First-principles data

| Formula | Case | Functional | Remark | Wave number (harmonic) [1/cm] |
|---|---|---|---|---|
| a-SiO2 (4.1 OH/nm²) | band of the Si-C stretch of CH2 bonded to C and Si (mixed with the skeletal bend at Si bonded to C, two Cl and O; symmetric Si-O stretch of O bonded to two Si; one mode per cell) at the reacting site after the step O-H* + Si(nPr)Cl3 → O-Si(nPr)Cl2* + HCl, in-plane cell area of 1.5 nm² | r²SCAN+rVV10 | such values missed their lab check in r2SCAN+rVV10; one small patch, and a learned potential made the glass; the product may have lower forms | 786 |